Simulation summary

According to HSE06, O3-LiCrO2 has a net magnetization of 0.00 μB/atom.
According to r2SCAN+rVV10, tetragonal ordered CuI0.25Br0.5Cl0.25 (space group P-42m) has a net magnetization of 0.00 μB/atom.
According to r²SCAN, tetragonal NiPdCu2 (space group P4/mmm) has a net magnetization of 0.00 μB/atom.
At the r²SCAN level, rhombohedral LiNO3 (space group R-3c) shows a net magnetization of 0.00 μB/atom.
According to r2SCAN+U, Mg6FeO8 (space group Fm-3m) has a net magnetization of 0.00 μB/atom.
According to GGA-PBE, tetragonal Ti2NbCu (space group P4/mmm) has a net magnetization of 0.00 μB/atom.
According to GGA-PBE, hexagonal V12S7 (space group P-6) has a net magnetization of 0.00 μB/atom.
According to r2SCANh, La5Lu3Hf8O28 (space group R32) has a net magnetization of 0.00 μB/atom.